Simulation summary

Calculations on the neutral In vacancy (site 4 of 7) in ordered In0.875Ga0.125Se0.75S0.25 (Pm, No. 6) (32-atom simulation cell, with respect to the elemental phases) with r²SCAN+D3(BJ) yield a formation energy E_f of 2.75 eV.
Calculations on the neutral Pt vacancy (site 3 of 4) in ordered TiPtGe0.75Si0.25 (R3m, No. 160) (36-atom simulation cell, with respect to the elemental phases) with r²SCAN+SOC (remark: doubtful: it includes the strain energy of another functional's geometry) yield a formation energy E_f of 3.75 eV.
Calculations on a neutral Ni-on-As antisite (5-fold site) in yttrium nickel copper arsenide Y2Ni4CuAs3 (P-4m2, No. 115) (30-atom simulation cell, with respect to the elemental phases) with optB88-vdW (remark: doubtful: it includes the strain energy of another functional's geometry) yield a formation energy E_f of 2.18 eV.
With mBEEF, we obtain for a neutral In-on-Al antisite (site 5 of 5) in In3Al5N7P (P3m1, No. 156) (48-atom simulation cell, with respect to the elemental phases) (remark: doubtful: it includes the strain energy of another functional's geometry) a formation energy E_f of 1.97 eV.
Calculations on the neutral Ba vacancy in Ba2Ag3In4Ga intermetallic (P-4m2, No. 115) (30-atom simulation cell, with respect to the elemental phases) with r2SCAN yield a formation energy E_f of 3.33 eV.
With r2SCAN, we obtain for the neutral N vacancy (next to 3 Ge and 1 Zn) in ZnGeN2 (zinc germanium dinitride) (R3m, No. 160) (28-atom simulation cell, with respect to the elemental phases) a formation energy E_f of 2.91 eV.
With HSE06, we obtain for the neutral C interstitial in indium telluride In3Te (R-3m, No. 166) (28-atom simulation cell, with respect to the elemental phases) (remark: doubtful: it includes the strain energy of another functional's geometry) a formation energy E_f of 3.03 eV.
With rev-vdW-DF2, we obtain for a neutral Mo vacancy (site 3 of 3) in WMo3S3Te5 (Pm) (24-atom cell, from the pure elements) (remark: doubtful: it includes the strain energy of another functional's geometry) a formation energy E_f of 3.75 eV.
Calculations on neutral interstitial S in La4Cu4O4SSe3 (P4mm, No. 99) (32-atom simulation cell, with respect to the elemental phases) with mBEEF (remark: doubtful: it includes the strain energy of another functional's geometry) yield a formation energy E_f of 1.59 eV.
With r2SCAN, we obtain for a neutral H vacancy in LiH2AsOF6 (Imma) (44-atom cell, from the pure elements) a formation energy E_f of 3.28 eV.
With PBEsol, we obtain for the neutral Ru vacancy (next to 6 Hf and 6 Ru) in hafnium tungsten ruthenium carbide HfWRuC (P-6m2, No. 187) (32-atom simulation cell, with respect to the elemental phases) a formation energy E_f of 2.26 eV.
Calculations on a neutral Ge-on-Pd antisite in yttrium palladium zinc germanide YPdZnGe2 (I-4m2, No. 119) (25-atom simulation cell, with respect to the elemental phases) with r2SCAN yield a formation energy E_f of 3.19 eV.
With LDA, we obtain for the neutral Al vacancy in InAlBSb3 (Imm2, No. 44) (30-atom simulation cell, with respect to the elemental phases) (remark: doubtful: it includes the strain energy of another functional's geometry) a formation energy E_f of 1.59 eV.
Calculations on the neutral S vacancy (next to 1 Cd and 3 Mg) in Mg3Cd4S4Se3 (P1, No. 1) (28-atom simulation cell, with respect to the elemental phases) with HSE06 yield a formation energy E_f of 3.88 eV.
With r²SCAN+rVV10, we obtain for the neutral Ag vacancy (site 1 of 2) in Ag2CuSiS4 (I-4, No. 82) (32-atom simulation cell, with respect to the elemental phases) a formation energy E_f of 1.10 eV.
Calculations on a neutral Y interstitial in YCu6O8Cl (Fm-3m) (32-atom cell, from the pure elements) with MACE-MPA-0 (machine-learned potential) yield a formation energy E_f of -5.06 eV.
With HSE06, we obtain for the neutral Mo vacancy in copper molybdenum selenide Cu2MoSe4 (I-42m, No. 121) (35-atom simulation cell, with respect to the elemental phases) (remark: doubtful: it includes the strain energy of another functional's geometry) a formation energy E_f of 3.60 eV.
With PBEsol, we obtain for a neutral Nb-on-Al antisite (next to 8 Al, 2 Mo and 2 Ta) in TaNbMoAl9 intermetallic (Cm, No. 8) (36-atom simulation cell, with respect to the elemental phases) a formation energy E_f of 0.69 eV.
Calculations on the neutral Ge vacancy in HfGe3Si2N8 (R3m, No. 160) (28-atom simulation cell, with respect to the elemental phases) with LDA (remark: doubtful: it includes the strain energy of another functional's geometry) yield a formation energy E_f of 4.45 eV.
With HSE06, we obtain for a neutral F vacancy in NaAlPO4F (C2/c) (48-atom cell, from the pure elements) a formation energy E_f of 6.86 eV.
Calculations on the neutral O interstitial in ordered Sn0.5Ge0.25Si0.25 (Cm, No. 8) (24-atom simulation cell, with respect to the elemental phases) with r2SCAN yield a formation energy E_f of -2.32 eV.
With LAK, we obtain for a neutral W-on-Mo antisite (site 2 of 3) in ordered W0.25Mo0.75Se0.5Te1.5 (Cm, No. 8) (24-atom simulation cell, with respect to the elemental phases) (remark: doubtful: it includes the strain energy of another functional's geometry) a formation energy E_f of 0.60 eV.
With HSE06, we obtain for a neutral Hf-on-Ti antisite in ordered Hf0.5Ti0.5MoN2 (C2/m, No. 12) (32-atom simulation cell, with respect to the elemental phases) (remark: doubtful: it includes the strain energy of another functional's geometry) a formation energy E_f of 0.69 eV.
With vdW-DF2, we obtain for a neutral Nb-on-Br antisite (site 1 of 3) in Cs5Nb2S4Br9 (Immm, No. 71) (40-atom simulation cell, with respect to the elemental phases) (remark: doubtful: it includes the strain energy of another functional's geometry) a formation energy E_f of 9.01 eV.
Calculations on the neutral Ag vacancy (site 2 of 9) in Ag9Cu3Sn4 intermetallic (Pm, No. 6) (32-atom simulation cell, with respect to the elemental phases) with r²SCAN+D3(BJ)-ATM yield a formation energy E_f of 0.45 eV.
With LDA, we obtain for the neutral C interstitial in α-molybdenum diboride (supercell size: 24 atoms, chemical potential limit: Mo-rich) (remark: doubtful: it includes the strain energy of another functional's geometry) a formation energy E_f of 4.15 eV.
Calculations on a neutral Sb-on-Te antisite (6-fold site) in a sheet of ordered BiSbSe1.5Te1.5 (20-atom simulation cell, with respect to the elemental phases) with HSE06 yield a formation energy E_f of 1.30 eV.
With r2SCAN, we obtain for a neutral Co-on-Al antisite (next to 3 Al, 12 Co and 1 Ti) in TiNbCo8Al2 intermetallic (P3m1, No. 156) (36-atom simulation cell, with respect to the elemental phases) (remark: doubtful) a formation energy E_f of 0.93 eV.
Calculations on the neutral S vacancy (site 1 of 3) in Pb7S5Se2 (I4/mmm, No. 139) (28-atom simulation cell, with respect to the elemental phases) with LDA yield a formation energy E_f of 2.23 eV.
With r²SCAN-L, we obtain for a neutral Al-on-Ti antisite (site 1 of 2) in Ti2AlC (R3m) (64-atom cell, from the pure elements) (remark: doubtful: it includes the strain energy of another functional's geometry) a formation energy E_f of 1.80 eV.
With AM05, we obtain for a neutral Ti vacancy in TiTaC2 (P4/mmm) (32-atom cell, from the pure elements) (remark: doubtful: it includes the strain energy of another functional's geometry) a formation energy E_f of 6.80 eV.
With PBEsol, we obtain for a neutral Sb-on-In antisite (next to 3 As and 1 Sb) in ordered In0.25Al0.75As0.125Sb0.875 (P3m1, No. 156) (48-atom simulation cell, with respect to the elemental phases) a formation energy E_f of 1.43 eV.